Computed values

lithium fluoride Li₄F₃ (space group R3̄m)
functional: r²SCAN
formation energy: -2.67 eV/atom

gadolinium aluminum oxide Gd₄Al₄O₁₁ (space group Pm)
functional: r²SCAN
density: 7.36 g/cm³
energy above competing phases: 75 meV/atom
cohesive energy: 6.65 eV/atom

zirconium oxide Zr₃O₂ (space group R3̄c)
functional: r2SCAN+rVV10
volume: 14.3 Å³/atom

AsTeS₂ (space group P1)
functional: r²SCAN
density: 3.32 g/cm³
energy above competing phases: 40 meV/atom
cohesive energy: 2.81 eV/atom

Y-U-Pd compound Y₄UPd₁₅ (space group P4/mmm), (113) surface
functional: r²SCAN
surface energy: 1.63 J/m2

L12 ScPd₃ (space group Pm3̄m)
functional: r²SCAN
bulk modulus: 159 GPa

U3Ni3Bi4 (space group I-43d)
functional: r²SCAN
volume: 22.5 Å³/atom

magnesium cadmium zinc sulfide Mg₂CdZn₂S₅ (space group P1)
functional: DD-RSH-CAM with spin-orbit coupling
calculated excess of the least direct gap over the band gap by DD-RSH-CAM: 0.00 eV